Relaxed structures from a DFT study of an N vacancy near the interface of Si3N4 on GaN(1-100)

They can include metastable forms and reference structures, such as a clean host or a free molecule. Learned potentials proposed many of the starting structures, and made any amorphous part.

A periodic cell (Ga80H18N149Si50, charge -4, net moment 1 μB), relaxed in r2SCAN:
297
Lattice="12.7344 0 0 0 10.3688 0 -0.7444 -0.0573 24.4299" pbc="T T T"
Ga 4.676 2.404 0.447
Ga 7.783 2.579 0.459
N 4.543 4.452 0.497
Ga 10.937 2.443 0.552
N 1.407 9.586 0.584
Ga 1.448 2.516 0.666
N 1.25 4.563 0.663
N 7.68 4.598 0.685
N 10.832 9.68 0.676
N 10.81 4.46 0.756
N 4.741 9.67 0.83
Ga 1.264 7.675 0.924
Ga 4.546 7.728 0.937
Ga 7.699 7.702 0.976
Ga 10.821 7.717 0.951
N 7.771 9.638 0.968
N 3.082 1.895 1.55
N 9.333 1.94 1.535
N 6.256 1.96 1.534
Ga 12.533 10.323 1.536
N 12.535 1.908 1.554
Ga 2.926 5.106 1.559
Ga 3.028 10.311 1.647
Ga 9.349 0.004 1.75
Ga 6.08 5.102 1.706
Ga 12.435 5.129 1.725
N 2.902 7.06 1.726
Ga 6.218 0.027 1.808
Ga 9.253 5.121 1.772
N 6.094 7.039 1.823
N 9.269 7.063 1.88
N 12.405 7.094 1.851
N 2.9 4.457 3.349
Ga 3.022 2.522 3.42
Ga 6.171 2.541 3.439
N 12.521 9.701 3.418
Ga 9.327 2.543 3.469
Ga 12.527 2.532 3.458
N 6.112 4.471 3.488
N 12.477 4.482 3.53
N 2.965 9.629 3.452
N 9.282 4.481 3.569
Ga 2.953 7.66 3.586
Ga 6.106 7.674 3.642
Ga 12.479 7.744 3.638
N 6.185 9.641 3.57
N 9.357 9.695 3.551
Ga 9.296 7.732 3.665
N 4.594 1.803 4.278
N 1.404 1.91 4.361
N 7.752 1.908 4.409
N 10.934 1.915 4.395
Ga 1.396 5.108 4.435
Ga 1.385 10.331 4.377
Ga 4.557 10.279 4.416
Ga 10.961 10.337 4.431
Ga 7.655 5.116 4.503
Ga 10.895 5.128 4.484
N 4.522 7.015 4.513
N 1.345 7.075 4.483
N 7.709 7.071 4.534
N 10.895 7.086 4.535
Ga 7.753 10.331 4.475
Ga 4.435 4.916 4.604
Ga 4.633 2.752 6.103
Ga 1.435 2.587 6.237
N 1.384 9.715 6.224
Ga 7.717 2.58 6.281
Ga 10.942 2.56 6.268
N 1.434 4.524 6.289
N 7.641 4.522 6.34
N 10.903 4.507 6.319
Ga 1.368 7.748 6.306
Ga 4.539 7.728 6.323
N 4.555 9.689 6.253
N 7.758 9.687 6.285
N 10.956 9.694 6.27
Ga 7.708 7.726 6.352
Ga 10.904 7.732 6.351
N 3.039 1.978 7.149
Ga 2.985 0.016 7.152
Ga 6.142 -0.016 7.156
N -0.178 1.928 7.183
N 6.158 1.915 7.211
N 9.346 1.928 7.194
Ga -0.177 5.133 7.191
Ga 9.262 5.136 7.226
Ga 3.236 5.213 7.183
N 12.508 7.093 7.222
N 2.926 7.191 7.248
Ga -0.18 10.347 7.178
Ga 9.348 10.344 7.166
Ga 5.866 5.12 7.293
N 6.137 7.131 7.263
N 9.307 7.09 7.254
Ga -0.177 2.548 9.036
Ga 3.008 2.615 8.996
Ga 6.163 2.599 9.044
Ga 9.345 2.559 9.043
N -0.207 4.497 9.046
Ga -0.234 7.734 9.035
Ga 2.954 7.788 9.047
N -0.173 9.69 9.027
N 2.971 9.747 9.013
N 6.152 9.727 8.988
N 9.348 9.685 8.989
N 2.979 4.542 9.111
N 9.299 4.505 9.082
Ga 9.285 7.731 9.073
Ga 6.135 7.771 9.07
N 6.175 4.524 9.177
Ga 7.755 -0.01 9.863
Ga 4.573 0.054 9.868
Ga 10.917 5.104 9.937
N 10.895 7.057 9.947
Ga 10.943 10.301 9.893
Ga 1.409 -0.021 9.977
N 1.433 1.926 9.987
N 7.77 1.945 10.006
N 10.957 1.884 9.971
N 4.56 2.001 10.018
Ga 1.386 5.145 9.956
Ga 4.573 5.176 10.029
N 1.352 7.109 9.96
N 4.534 7.138 9.999
Ga 7.725 5.164 10.062
N 7.702 7.116 10.06
Ga 1.299 7.754 11.743
N 10.952 9.602 11.691
N 7.761 9.697 11.65
N 4.619 9.795 11.658
Ga 1.475 2.549 11.815
Ga 10.979 2.471 11.81
Ga 7.802 2.615 11.843
N 10.906 4.415 11.764
N 1.402 4.493 11.812
Ga 10.838 7.66 11.753
Ga 4.494 7.835 11.775
Ga 4.57 2.695 11.853
N 4.612 4.642 11.93
N 7.674 4.566 11.949
Ga 7.652 7.772 11.892
N 1.441 9.71 11.864
Ga 6.229 0.072 12.541
Ga 9.363 10.162 12.61
N 6.179 1.99 12.654
Ga -0.234 4.979 12.706
N -0.303 6.986 12.654
N 2.854 7.126 12.724
Ga -0.224 10.267 12.729
Ga 3.141 -0.012 12.766
N 9.393 1.744 12.806
N -0.083 1.869 12.755
Ga 9.345 4.972 12.792
Ga 2.943 5.185 12.772
N 9.28 6.959 12.79
N 3.042 1.947 13.001
Ga 6.13 5.313 13.043
N 6 7.399 12.964
H 6.171 2.179 13.658
H 11.996 9.904 14.13
Si 2.675 8.011 14.232
N 3.845 9.199 14.177
N 8.985 9.227 14.223
Si -0.297 7.444 14.31
N 9.313 3.894 14.39
N -0.31 4.053 14.359
N 3.152 4.373 14.446
Si 9.29 7.567 14.449
Si 5.459 8.575 14.356
N 6.377 9.994 14.383
Si 9.594 2.204 14.507
Si -0.099 2.393 14.452
Si 2.916 2.678 14.643
N 1.061 8.467 14.643
N 6.026 5.01 15.021
N 10.887 7.54 14.995
N 11.179 1.789 15.14
Si 7.883 10.062 15.184
N 1.405 2.16 15.406
N 0.286 6.299 15.432
H 11.184 0.852 15.527
Si 4.474 4.44 15.532
N 8.433 6.341 15.517
N 8.589 1.25 15.638
N 2.885 7.16 15.693
N 4.279 2.667 15.809
Si -0.354 4.831 15.849
N 5.586 7.597 15.771
Si 9.184 4.699 15.861
Si 6.766 6.317 16.038
H 10.942 7.296 15.976
Si 1.284 7.448 16.093
H 7.33 3.539 16.476
N 10.784 4.864 16.52
N 7.699 9.069 16.553
Si 4.2 7.13 16.693
H 6.729 8.796 16.678
N 2.235 0.115 16.895
N 8.256 3.58 16.902
N 4.259 5.388 16.999
Si 1.621 1.764 17.134
H 1.593 4.865 17.109
N 0.65 4.51 17.236
Si 8.66 1.902 17.296
Si 4.427 2.249 17.464
N 0.807 8.022 17.574
H 9.915 9.783 17.584
Si 1.048 9.723 17.847
N 6.614 6.266 17.913
N 12.055 9.954 17.929
N 4.792 0.603 18.011
Si 8.54 9.482 17.951
N 2.853 2.519 18.142
Si 10.867 5.357 18.122
N 3.846 8.108 18.085
Si 3.435 9.85 18.099
N 5.626 3.299 18.228
N 7.752 0.684 18.311
N 0.241 2.007 18.274
N 10.114 2.128 18.274
Si 5.369 5.101 18.257
N 10.906 7.052 18.298
Si 12.091 8.218 18.463
Si 11.508 1.05 18.705
Si 0.376 3.71 18.727
H 2.321 6.214 18.843
Si 6.216 0.283 19.016
N 9.34 5.146 18.974
N 8.472 8.09 18.964
N 11.584 4.243 19.237
N 2.092 9.857 19.236
Si 6.871 7.516 19.274
Si 9.974 3.531 19.412
Si 9.544 6.85 19.394
Si 3.41 7.003 19.411
N 6.053 9.013 19.397
N 4.737 5.845 19.71
Si 5.81 2.776 19.895
Si 2.764 2.891 19.865
N 1.58 4.181 19.902
H 7.527 4.353 19.874
N -0.142 8.359 20.07
H 5.363 8.945 20.142
N 11.027 0.426 20.338
N 6.014 1.175 20.487
N 4.325 3.262 20.489
Si 1.485 8.939 20.52
N 6.979 3.835 20.564
N 2.816 7.831 20.809
N 9.456 2.834 20.919
N 2.138 1.828 21.026
H 12.043 3.403 20.999
N 9.979 6.884 21.008
N 6.879 7.215 20.99
Si 4.753 4.795 21.116
H 10.657 6.148 21.232
Si 11.862 9.488 21.162
H 6.967 6.253 21.278
H 2.849 1.268 21.484
Si 10.614 1.691 21.532
N -0.634 2.505 21.458
Si 1.723 4.985 21.467
N 0.681 9.787 21.793
Si 8.026 3.232 21.872
N 3.324 5.167 21.885
Si 0.932 2.323 22.138
Si 5.882 1.003 22.283
N 1.144 6.402 22.345
Si 9.777 7.816 22.393
Si 6.935 8.257 22.442
H 11.509 3.895 22.488
Si 2.6 7.467 22.511
N 10.977 9.04 22.528
N 1.143 3.928 22.632
N 8.511 9.024 22.615
N 5.736 9.575 22.639
N 5.572 4.858 22.664
N 8.434 4.609 22.839
N 11.405 4.852 22.824
N 7.114 2.097 22.875
N 2.673 9.192 23.082
N 10.136 1.305 23.157
N 4.412 1.243 23.254
Si 0.282 5.212 23.43
Si 4.06 5.284 23.432
Si 9.832 10.014 23.383
Si 1.193 10.081 23.38
N 0.976 1.388 23.539
Si 6.98 5.327 23.527
Si 4.18 9.912 23.52
Si 9.925 5.152 23.597
N 6.889 7.026 23.642
N 9.88 6.817 23.736
N 3.741 6.926 23.657
H -0.035 6.756 24.106
H 6.978 9.855 24.418

A periodic cell (Ga80H18N149Si50, charge -4, net moment 1 μB), relaxed in r2SCAN:
297
Lattice="12.7344 0 0 0 10.3688 0 -0.7444 -0.0573 24.4299" pbc="T T T"
Ga 4.671 2.429 0.463
Ga 10.927 2.454 0.549
Ga 7.769 2.598 0.476
N 4.534 4.475 0.508
N 1.402 9.607 0.586
Ga 1.448 2.535 0.676
N 10.798 4.471 0.749
N 1.237 4.583 0.655
N 7.657 4.614 0.705
N 10.823 9.693 0.675
N 4.735 9.691 0.838
Ga 1.25 7.695 0.914
Ga 4.538 7.748 0.937
Ga 10.81 7.73 0.947
Ga 7.69 7.719 0.977
N 7.758 9.658 0.972
N 9.326 1.951 1.537
Ga 12.526 10.338 1.533
N 3.083 1.924 1.574
N 12.528 1.922 1.551
N 6.241 1.995 1.569
Ga 2.909 5.13 1.553
Ga 6.057 5.121 1.747
Ga 12.419 5.145 1.712
N 2.888 7.089 1.72
Ga 3.024 10.342 1.651
Ga 9.342 0.015 1.75
Ga 6.21 0.061 1.815
Ga 9.244 5.135 1.769
N 6.087 7.061 1.825
N 12.394 7.109 1.843
N 9.26 7.077 1.877
N 2.869 4.484 3.339
N 12.515 9.712 3.414
Ga 9.319 2.549 3.47
Ga 12.517 2.543 3.453
Ga 3.024 2.559 3.453
Ga 6.148 2.581 3.489
N 12.447 4.49 3.51
N 2.965 9.686 3.46
N 6.042 4.512 3.557
N 9.263 4.487 3.559
Ga 2.928 7.722 3.569
Ga 6.108 7.726 3.631
Ga 12.464 7.756 3.631
N 6.173 9.693 3.579
N 9.352 9.701 3.55
Ga 9.287 7.738 3.665
N 1.393 1.926 4.36
N 4.584 1.892 4.388
N 7.75 1.912 4.417
N 10.929 1.918 4.394
Ga 1.354 5.12 4.411
Ga 10.956 10.34 4.43
Ga 1.374 10.352 4.378
Ga 7.643 5.12 4.504
Ga 10.876 5.128 4.478
N 1.334 7.091 4.471
N 4.51 7.126 4.468
N 7.697 7.074 4.524
N 10.884 7.086 4.531
Ga 4.554 10.337 4.451
Ga 7.753 10.335 4.484
Ga 4.309 5.098 4.635
Ga 1.431 2.572 6.237
N 1.387 9.718 6.221
Ga 7.757 2.543 6.294
Ga 10.953 2.548 6.269
Ga 4.728 2.752 6.282
N 1.343 4.502 6.251
N 7.716 4.484 6.324
N 10.9 4.494 6.308
Ga 4.536 7.726 6.31
Ga 10.899 7.725 6.348
Ga 1.358 7.755 6.297
N 7.774 9.642 6.281
N 4.567 9.687 6.269
N 10.962 9.683 6.266
Ga 7.694 7.682 6.354
Ga 3.134 5.206 6.966
Ga 2.99 0.006 7.158
N -0.172 1.911 7.187
N 9.377 1.897 7.204
N 3.041 1.965 7.155
Ga 5.938 4.948 7.226
Ga -0.208 5.125 7.19
Ga 9.288 5.117 7.233
N 6.107 7.03 7.237
N 12.503 7.087 7.217
N 2.921 7.182 7.227
Ga -0.178 10.335 7.181
Ga 6.173 10.293 7.176
Ga 9.356 10.315 7.17
N 6.252 1.823 7.271
N 9.307 7.07 7.255
Ga -0.167 2.532 9.037
Ga 3.02 2.608 8.988
N -0.201 4.482 9.041
N 3.004 4.542 8.999
Ga -0.229 7.719 9.032
Ga 6.135 7.704 9.047
Ga 2.96 7.759 9.03
N -0.165 9.674 9.028
N 2.977 9.722 9.011
N 6.164 9.662 8.999
N 9.36 9.659 8.993
Ga 9.36 2.531 9.05
Ga 6.194 2.555 9.071
N 9.313 4.478 9.086
Ga 9.289 7.707 9.073
N 6.191 4.486 9.16
Ga 4.583 0.021 9.861
Ga 1.419 5.126 9.91
Ga 10.928 5.085 9.941
N 10.902 7.038 9.946
N 1.36 7.089 9.948
Ga 7.763 10.323 9.866
Ga 10.952 10.281 9.898
N 1.446 1.913 9.984
N 7.796 1.91 10.029
N 10.973 1.864 9.977
N 4.568 1.973 10.014
Ga 4.577 5.148 9.98
N 4.534 7.107 9.989
Ga 1.42 10.333 9.975
Ga 7.733 5.133 10.058
N 7.707 7.083 10.054
Ga 1.31 7.736 11.731
N 10.963 9.585 11.697
N 7.774 9.672 11.655
N 4.627 9.772 11.653
Ga 1.486 2.533 11.81
Ga 10.99 2.454 11.814
Ga 4.579 2.675 11.846
N 10.917 4.397 11.765
N 1.423 4.478 11.779
Ga 10.845 7.642 11.751
Ga 4.502 7.811 11.762
Ga 7.816 2.591 11.856
N 7.683 4.543 11.947
N 4.619 4.622 11.898
Ga 7.655 7.748 11.884
N 1.448 9.694 11.859
Ga 6.237 0.051 12.534
N -0.291 6.966 12.644
Ga 9.373 10.143 12.615
N 6.185 1.97 12.654
Ga -0.214 4.963 12.688
N 2.862 7.11 12.717
Ga -0.212 10.253 12.734
Ga 3.15 -0.029 12.76
N 9.406 1.726 12.813
N -0.071 1.858 12.756
Ga 9.354 4.957 12.79
Ga 2.958 5.169 12.752
N 9.285 6.943 12.786
N 3.051 1.931 12.999
Ga 6.133 5.293 13.031
N 6.004 7.38 12.957
H 6.17 2.153 13.659
H 12.002 9.909 14.137
Si 2.681 7.997 14.224
N 3.85 9.185 14.172
N 8.992 9.214 14.231
Si -0.288 7.426 14.3
Si 5.463 8.561 14.35
Si -0.089 2.388 14.45
N 9.32 3.882 14.39
N -0.298 4.049 14.351
N 3.165 4.363 14.43
Si 9.295 7.553 14.445
N 6.383 9.979 14.378
Si 9.604 2.193 14.512
Si 2.924 2.669 14.639
N 1.065 8.457 14.631
N 6.031 5.002 15.016
N 10.896 7.523 14.981
N 11.19 1.788 15.145
Si 7.887 10.052 15.185
N 1.413 2.159 15.404
N 0.294 6.293 15.432
H 11.2 0.851 15.534
Si 4.479 4.436 15.528
N 8.437 6.333 15.516
N 8.595 1.241 15.64
N 2.887 7.156 15.693
N 4.282 2.664 15.811
Si -0.349 4.826 15.844
N 5.588 7.588 15.767
Si 9.188 4.692 15.859
Si 6.769 6.31 16.035
H 10.952 7.299 15.966
Si 1.285 7.45 16.09
H 7.331 3.536 16.47
N 10.788 4.86 16.517
N 7.695 9.065 16.556
Si 4.202 7.128 16.692
H 6.724 8.793 16.68
N 2.236 0.118 16.893
N 8.256 3.576 16.899
N 4.261 5.385 16.996
Si 1.623 1.768 17.134
H 1.594 4.866 17.11
N 0.653 4.506 17.234
Si 8.659 1.899 17.297
Si 4.428 2.251 17.468
N 0.805 8.027 17.569
H 9.912 9.782 17.586
Si 1.047 9.728 17.845
N 6.613 6.266 17.914
N 12.053 9.958 17.928
N 4.791 0.605 18.016
Si 8.537 9.481 17.953
N 2.854 2.522 18.145
Si 10.869 5.359 18.119
N 3.847 8.11 18.083
Si 3.436 9.852 18.098
N 5.625 3.3 18.232
N 7.75 0.684 18.313
N 0.242 2.01 18.274
N 10.112 2.131 18.275
Si 5.367 5.102 18.258
N 10.907 7.054 18.297
Si 12.09 8.223 18.462
Si 11.506 1.055 18.704
Si 0.376 3.713 18.727
H 2.317 6.223 18.848
Si 6.215 0.286 19.022
N 9.34 5.149 18.969
N 8.469 8.09 18.966
N 11.583 4.244 19.236
N 2.091 9.862 19.235
Si 6.867 7.517 19.278
Si 9.971 3.535 19.411
Si 9.544 6.852 19.391
Si 3.409 7.01 19.413
N 6.051 9.016 19.401
N 4.734 5.85 19.711
Si 5.806 2.782 19.9
Si 2.762 2.898 19.867
N 1.579 4.188 19.901
H 7.52 4.361 19.88
N -0.144 8.369 20.07
H 5.358 8.947 20.144
N 11.025 0.436 20.338
N 6.013 1.182 20.493
N 4.322 3.27 20.494
Si 1.483 8.949 20.521
N 6.971 3.845 20.57
N 2.816 7.843 20.81
N 9.45 2.845 20.922
N 2.13 1.837 21.027
H 12.042 3.401 20.991
N 9.975 6.889 21.007
N 6.873 7.221 20.995
Si 4.752 4.803 21.122
H 10.653 6.155 21.237
Si 11.86 9.499 21.163
H 6.978 6.261 21.287
H 2.835 1.264 21.478
Si 10.607 1.699 21.534
N -0.641 2.513 21.472
Si 1.722 4.998 21.465
N 0.677 9.799 21.795
Si 8.018 3.242 21.879
N 3.322 5.178 21.889
Si 0.929 2.336 22.144
Si 5.879 1.015 22.292
N 1.141 6.415 22.341
Si 9.769 7.826 22.389
Si 6.927 8.267 22.444
H 11.501 3.912 22.476
Si 2.598 7.481 22.512
N 10.97 9.05 22.524
N 1.135 3.943 22.629
N 8.503 9.034 22.614
N 5.73 9.587 22.645
N 5.564 4.866 22.673
N 8.42 4.619 22.849
N 11.394 4.868 22.815
N 7.109 2.11 22.884
N 2.671 9.207 23.084
N 10.128 1.314 23.158
N 4.414 1.26 23.27
Si 0.272 5.227 23.421
Si 4.054 5.299 23.438
Si 9.823 10.023 23.381
Si 1.191 10.097 23.383
N 0.986 1.405 23.548
Si 6.966 5.338 23.54
Si 4.176 9.929 23.529
Si 9.916 5.165 23.592
N 6.881 7.038 23.645
N 9.87 6.829 23.733
N 3.737 6.941 23.659
H -0.046 6.781 24.093
H 6.964 9.873 24.422

A periodic cell (Ga80H18N149Si50, charge -3), relaxed in r2SCAN:
297
Lattice="12.7344 0 0 0 10.3688 0 -0.7444 -0.0573 24.4299" pbc="T T T"
H 7.695 9.935 -0.001
Ga 4.667 2.442 0.47
Ga 10.921 2.456 0.541
Ga 7.761 2.607 0.481
N 4.53 4.487 0.524
N 1.402 9.617 0.594
Ga 1.449 2.543 0.678
N 10.793 4.474 0.747
N 1.243 4.592 0.666
N 7.642 4.623 0.724
N 10.819 9.699 0.677
N 4.729 9.703 0.848
Ga 1.246 7.703 0.911
Ga 10.806 7.737 0.942
Ga 4.534 7.761 0.939
Ga 7.685 7.727 0.979
N 7.748 9.667 0.981
N 12.523 1.928 1.547
N 9.32 1.957 1.538
Ga 12.521 10.344 1.528
N 3.084 1.942 1.597
N 6.23 2.015 1.595
Ga 2.908 5.146 1.561
Ga 9.338 0.02 1.748
Ga 12.41 5.152 1.698
N 2.883 7.105 1.728
Ga 3.019 10.359 1.651
Ga 6.204 0.078 1.819
Ga 6.042 5.134 1.766
Ga 9.242 5.143 1.762
N 6.082 7.073 1.837
N 12.389 7.114 1.841
N 9.257 7.083 1.878
Ga 12.507 2.544 3.444
N 2.881 4.508 3.366
N 12.512 9.718 3.413
Ga 3.019 2.577 3.471
Ga 6.141 2.599 3.51
Ga 9.316 2.553 3.463
N 12.434 4.491 3.495
N 2.97 9.725 3.472
N 6.006 4.536 3.605
N 9.253 4.491 3.552
Ga 2.911 7.763 3.561
Ga 6.108 7.761 3.629
Ga 12.455 7.762 3.626
N 6.156 9.729 3.593
N 9.346 9.707 3.551
Ga 9.285 7.744 3.663
Ga 1.365 -0.011 4.38
N 1.385 1.932 4.359
N 7.747 1.919 4.418
N 10.923 1.919 4.391
Ga 1.325 5.129 4.386
Ga 10.952 10.342 4.429
Ga 4.548 0.012 4.478
N 4.579 1.968 4.473
Ga 7.65 5.133 4.497
Ga 10.868 5.129 4.471
N 1.329 7.098 4.465
N 7.689 7.085 4.523
N 10.88 7.086 4.53
N 4.5 7.177 4.46
Ga 7.753 10.341 4.488
Ga 4.294 5.207 4.611
Ga 1.413 2.554 6.233
N 1.302 4.486 6.221
N 1.387 9.706 6.222
Ga 7.783 2.523 6.293
Ga 10.954 2.54 6.266
N 7.762 4.465 6.305
N 10.901 4.486 6.299
Ga 1.357 7.747 6.292
Ga 4.538 7.738 6.309
Ga 10.899 7.722 6.346
N 7.773 9.633 6.284
N 4.567 9.692 6.283
N 10.963 9.677 6.263
Ga 4.72 2.708 6.382
Ga 7.692 7.673 6.356
Ga 3.041 5.176 6.888
Ga 2.979 -0.009 7.168
N -0.176 1.899 7.188
N 3.021 1.947 7.165
N 9.386 1.882 7.209
Ga 6.044 4.913 7.187
Ga 9.311 5.112 7.238
Ga 12.51 5.122 7.188
N 6.092 6.985 7.229
N 2.935 7.137 7.21
N 12.505 7.08 7.215
Ga -0.18 10.322 7.184
Ga 6.181 10.283 7.184
Ga 9.361 10.301 7.174
N 6.267 1.815 7.278
N 9.306 7.063 7.253
N 3.031 4.545 8.914
Ga -0.165 2.521 9.038
Ga 3.019 2.599 8.989
N -0.192 4.471 9.031
Ga -0.227 7.71 9.033
Ga 2.967 7.737 9.022
Ga 6.139 7.688 9.044
N 6.17 9.647 8.998
N 9.366 9.649 8.995
N -0.161 9.665 9.029
N 2.978 9.699 9.009
Ga 6.206 2.543 9.087
Ga 9.369 2.52 9.055
N 6.197 4.481 9.12
N 9.321 4.468 9.083
Ga 9.294 7.698 9.075
Ga 4.586 0.007 9.857
Ga 1.437 5.119 9.879
Ga 10.937 5.075 9.943
N 10.907 7.028 9.943
N 1.368 7.076 9.937
Ga 7.77 10.31 9.871
Ga 10.957 10.271 9.905
N 1.453 1.907 9.981
N 7.802 1.901 10.033
N 10.979 1.854 9.979
N 4.57 1.967 10.009
Ga 4.588 5.141 9.962
N 4.538 7.094 9.982
N 7.71 7.072 10.049
Ga 1.424 10.321 9.976
Ga 7.738 5.124 10.052
N 4.631 9.763 11.646
N 1.442 4.468 11.746
Ga 1.318 7.725 11.726
N 10.969 9.574 11.7
N 7.78 9.662 11.654
Ga 10.997 2.444 11.818
Ga 1.491 2.521 11.811
Ga 4.583 2.663 11.85
N 10.925 4.388 11.761
Ga 10.85 7.632 11.752
Ga 4.506 7.803 11.759
Ga 7.824 2.581 11.865
N 7.686 4.532 11.935
N 4.624 4.611 11.873
Ga 7.66 7.739 11.884
N 1.451 9.685 11.854
Ga 6.243 0.041 12.533
N -0.281 6.953 12.633
Ga 9.379 10.133 12.621
N 6.189 1.961 12.653
Ga -0.199 4.953 12.675
Ga 2.967 5.161 12.739
N 2.869 7.1 12.71
Ga -0.205 10.244 12.741
N 9.412 1.719 12.812
N -0.065 1.852 12.753
Ga 9.359 4.95 12.786
N 9.288 6.935 12.779
Ga 3.155 10.33 12.757
N 6.008 7.369 12.948
N 3.055 1.922 12.993
Ga 6.137 5.287 13.027
H 6.172 2.138 13.659
H 12.001 9.914 14.143
Si 2.684 7.987 14.221
N 3.853 9.175 14.161
N 8.993 9.205 14.231
N -0.287 4.049 14.341
Si -0.28 7.412 14.291
Si 5.466 8.555 14.349
Si -0.083 2.387 14.449
N 9.321 3.878 14.384
N 3.176 4.356 14.415
Si 9.297 7.544 14.442
N 6.387 9.971 14.373
Si 9.607 2.189 14.514
Si 2.929 2.664 14.639
N 1.068 8.451 14.617
N 6.033 5 15.007
N 10.902 7.51 14.965
N 11.195 1.79 15.144
Si 7.889 10.046 15.186
N 1.417 2.158 15.401
N 0.302 6.288 15.428
H 11.207 0.859 15.546
Si 4.483 4.433 15.523
N 8.439 6.329 15.511
N 8.599 1.235 15.638
N 2.888 7.156 15.692
N 4.283 2.662 15.811
Si -0.346 4.823 15.84
N 5.589 7.583 15.763
Si 9.191 4.688 15.855
Si 6.771 6.309 16.035
H 10.96 7.302 15.954
Si 1.286 7.452 16.089
H 7.333 3.531 16.456
N 10.791 4.857 16.512
N 7.693 9.062 16.558
Si 4.203 7.126 16.692
H 6.72 8.798 16.684
N 2.236 0.119 16.893
N 8.255 3.573 16.891
N 4.264 5.382 16.991
Si 1.624 1.77 17.136
H 1.594 4.869 17.112
N 0.654 4.505 17.232
Si 8.657 1.897 17.297
Si 4.428 2.251 17.471
N 0.8 8.031 17.565
H 9.909 9.78 17.587
Si 1.044 9.731 17.845
N 6.612 6.266 17.913
N 12.05 9.961 17.929
N 4.79 0.606 18.022
Si 8.534 9.48 17.955
N 2.853 2.525 18.146
Si 10.868 5.357 18.115
N 3.847 8.11 18.082
Si 3.434 9.852 18.099
N 5.624 3.3 18.237
N 7.747 0.683 18.314
N 0.24 2.012 18.273
N 10.108 2.133 18.277
Si 5.367 5.102 18.258
N 10.906 7.053 18.295
Si 12.087 8.225 18.462
Si 11.504 1.059 18.705
Si 0.374 3.715 18.726
H 2.315 6.225 18.853
Si 6.213 0.288 19.028
N 9.338 5.148 18.965
N 8.466 8.09 18.969
N 11.581 4.244 19.237
N 2.088 9.863 19.234
Si 6.864 7.518 19.282
Si 9.967 3.538 19.411
Si 9.542 6.852 19.388
Si 3.409 7.013 19.414
N 6.048 9.017 19.408
N 4.735 5.852 19.711
Si 5.801 2.784 19.906
Si 2.76 2.901 19.868
N 1.575 4.19 19.905
H 7.513 4.365 19.888
N -0.148 8.374 20.071
H 5.347 8.947 20.143
N 11.026 0.448 20.344
N 6.014 1.186 20.502
N 4.318 3.273 20.501
Si 1.48 8.951 20.521
N 6.963 3.853 20.58
N 2.816 7.849 20.812
N 9.446 2.852 20.928
N 2.122 1.838 21.024
H 12.046 3.397 20.987
N 9.971 6.89 21.007
N 6.87 7.223 21.002
Si 4.755 4.807 21.125
H 10.657 6.164 21.234
Si 11.858 9.506 21.164
H 6.998 6.266 21.293
H 2.815 1.239 21.456
Si 10.606 1.708 21.54
N -0.643 2.523 21.494
Si 1.724 5.002 21.466
N 0.676 9.801 21.8
Si 8.014 3.248 21.885
N 3.324 5.193 21.89
Si 0.933 2.341 22.15
Si 5.877 1.022 22.299
N 1.14 6.419 22.344
Si 9.766 7.832 22.386
Si 6.921 8.272 22.447
H 11.508 3.916 22.478
Si 2.599 7.483 22.511
N 10.965 9.058 22.524
N 1.147 3.947 22.637
N 8.498 9.039 22.619
N 5.559 4.865 22.685
N 5.726 9.594 22.655
N 11.399 4.87 22.826
N 7.105 2.117 22.898
N 8.412 4.622 22.862
N 2.671 9.212 23.091
N 10.124 1.321 23.166
N 4.417 1.27 23.289
Si 0.278 5.231 23.422
Si 4.051 5.306 23.443
Si 9.818 10.028 23.381
Si 1.193 10.102 23.385
Si 4.173 9.938 23.535
N 0.998 1.411 23.557
Si 9.914 5.171 23.59
Si 6.957 5.343 23.55
N 9.867 6.835 23.732
N 3.732 6.947 23.668
N 6.873 7.044 23.652
H -0.04 6.795 24.09
